Computed values

MACE-MPA-0 (machine-learned potential) run on ZnHgMgSe3 (P3m1) finished: average volume per atom = 27.2 Å³/atom